DFT results

Calculations on Na2Sn3O7 (Pnma) with HSE06 yield a calculated energy gap of 3.67 eV.
With PBEsol, we obtain for orthorhombic Cr7C3 a net magnetic moment μ of 0.00 μB/atom.
Calculations on Sn2GeO6 (P42/mnm) with HSE06 yield a calculated E_g^dir of 3.02 eV.
With r2SCAN, we obtain for Cd5Te4S (R3m) a shear modulus G of 14 GPa and a modulus of elasticity of 39 GPa.
With HSE06, we obtain for LiAgGa2Te4 (I-4) a volume of 30.4 Å³ per atom.
With r2SCAN+rVV10, we obtain for Sc2S3 (Fddd) a volume of 21.1 Å³ per atom.
With r2SCAN, we obtain for interstitial S in Ni3B (Pnma) (remark: with one B atom pushed out of its site, with the framework broken) a single-atom sulfur binding energy in the host of -0.83 eV.
Calculations on Be35MnSe36 (Cm) with r2SCAN yield a bulk modulus of 59 GPa.
With r2SCAN, we obtain for monoclinic Sr2SiO4 (temperature: 1300, phases: crystal) an AIMD crystal volume at 1300 K of 14.82 Å³ per atom.
With r2SCAN, we obtain for a (001)-oriented TiW2O8 surface (C2/c) a surface energy per unit area of 0.46 J/m².
Calculations on a (110)-oriented Pd2ZrIn surface (Fm-3m) with r2SCAN yield a vacuum work function of 4.04 eV.
Calculations on Sc2SiSe (Cmcm) with r2SCAN+rVV10 yield an E_form of -1.39 eV/atom.
With r2SCAN, we obtain for a (112)-oriented alpha-BeSO4 surface a surface energy per unit area of 0.61 J/m².
Calculations on a (110)-oriented HfTi4Bi4 surface (I4/m) with r2SCAN (remark: on (110), N next to Ti, H to Bi and Ti) yield a ΔE‡_diss(NH3*, r²SCAN) of 1.58 eV, a NH3 dissociation barrier starting from the gas-phase molecule at the r2SCAN level of 0.44 eV and a TS energy for NH3 bond scission calculated with the r2SCAN meta-GGA of 0.44 eV.
Calculations on the neutral V_Te defect in Sc3Bi2Te (C2/m) with r2SCAN+rVV10 yield a total magnetic moment difference (cell with one vacancy minus perfect cell) of 0.00 μ_B.
With r2SCAN+rVV10, we obtain for CrTe5 (P2/m) (orbitals: Cr Te) a depth of the highest occupied state below the vacuum level in an isolated layer of 5.27 eV, a vacuum level offset ΔE_vac between the two sides of an isolated layer of 0.00 eV, a calculated E_g(monolayer) − E_g(bulk) of 0.00 eV, a 2D magnetization M_2D of a freestanding layer of 8.7 μB per nm² and an area-normalized exfoliation energy of 23.4 meV Å⁻².
With r2SCAN, we obtain for La2Zn6Ge3 (P-62m) a ρ of 7.02 g cm⁻³, an energy relative to competing phases of -18 meV/atom, an atomization energy per atom of 3.08 eV/atom and a DOS at the Fermi level of 0.10 per eV per atom.
Calculations on wurtzite CdSe with G0W0 from r2SCAN (with r2SCAN's spin-orbit coupling added) yield a calculated minimum direct band gap (G0W0+SOC) of 1.71 eV and a calculated difference between the direct and fundamental band gaps (G0W0+SOC) of 0.00 eV.
With r2SCAN+rVV10, against HSE06's band edges, we obtain for the Rh_Sn defect in Ag2CdSnSe2S2 (C2) a defect donor level below the conduction band edge of 0.39 eV, a depth of the defect's deepest level from the nearer band edge of 0.39 eV, a defect luminescence band maximum of 0.46 eV and a classical capture barrier of 0.32 eV.
Calculations on MgB7 (Imma) with DD-r2SCANH yield a difference between the lowest direct and fundamental band gaps (E_dir − E_g) in DD-r2SCANH of 0.32 eV.
With HSE06, we obtain for cubic perovskite PbZrO3 a minimum vertical separation between the two lowest conduction bands near the CBM (HSE06, up to 5 eV) of 1.93 eV.
Calculations on AgCuF3 (P21/c) with r2SCAN+U+rVV10 yield a ρ of 6.22 g cm⁻³ and an energy relative to competing phases of -2 meV/atom.
With HSE06, we obtain for ZrGe16Si15S48 (P1) a calculated E_gap with SO coupling of 2.63 eV.
With HSE06, we obtain for Cu5GeO4 (P21/c) an E_form of -0.65 eV/atom.